Computed values

* MgZn2HgTe4 (I-42m): r²SCAN (remark: doubtful: it includes the strain energy of another functional's geometry) ΔE$_{mix}$ vs. I$\bar{4}$2m MgZn$_{3}$Te$_{4}$ and I$\bar{4}$2m MgHg$_{3}$Te$_{4}$ 5.367 meV/atom